{"compound": "Au8In2Al", "space_group": "Immm", "method": "r²SCAN", "optical reflectivity R at 450 nm [%]": 66, "optical reflectivity R at 550 nm [%]": 69, "optical reflectivity R at 633 nm [%]": 71, "optical reflectivity R at 650 nm [%]": 72}